Q: What does r2SCAN+rVV10 on rev-vdW-DF2 geometries give for an ordered monolayer of the phosphonic acid C11H25O3P (R-PO(OH)2 → RPO3H* + H*, R = undecyl, H* on a surface anion) on bare monoclinic HfO2(001) (2.53 molecules per nm², 2 per cell) (remark: not checked against measurements; protons moved, so the layer isn't quite the equation's product; includes a rearrangement of the surface)?
A: The reaction energy per molecule (from the uncoated surface and the gas, negative if favourable) is -5.06 eV.